Formula	Space group	System	Functional	Work function φ [eV]
tetragonal BaCu2Sb2	P4/nmm	(100) surface, 4.6 Å thin film	LDA	3.82